compound; space group; method; result
barium bismuth oxide Ba2BiO4; P1; r²SCAN; "mean Bader basin volume (Ba) 25.4 Å³; mean Bader basin volume (Bi) 14.4 Å³; mean Bader basin volume (O) 16.0 Å³"
Y2PdZn3Ga4 intermetallic; P-4m2; r²SCAN; "mean Bader basin volume (Y) 16.6 Å³; mean Bader basin volume (Pd) 21.3 Å³; mean Bader basin volume (Zn) 17.0 Å³; mean Bader basin volume (Ga) 18.6 Å³"
Zr3Co8Ni; R3m; r²SCAN; "mean Bader basin volume (Zr) 13.3 Å³; mean Bader basin volume (Co) 13.2 Å³; mean Bader basin volume (Ni) 14.0 Å³"
Ba5Ag6 intermetallic; Cmmm; r²SCAN; "mean Bader basin volume (Ba) 33.4 Å³; mean Bader basin volume (Ag) 36.1 Å³"
Ni2Ir intermetallic; Cmcm; r²SCAN; "mean Bader basin volume (Ni) 10.0 Å³; mean Bader basin volume (Ir) 15.7 Å³"
Y3Co2Ge3; Cmcm; r²SCAN; "mean Bader basin volume (Y) 15.9 Å³; mean Bader basin volume (Co) 16.9 Å³; mean Bader basin volume (Ge) 23.7 Å³"
Zn4B6O12Te; I-43m; r²SCAN; "mean Bader basin volume (Zn) 10.7 Å³; mean Bader basin volume (B) 1.2 Å³; mean Bader basin volume (O) 12.3 Å³; mean Bader basin volume (Te) 35.7 Å³"
Cu3Zn intermetallic; P63/mmc; r²SCAN; "mean Bader basin volume (Cu) 12.0 Å³; mean Bader basin volume (Zn) 11.7 Å³"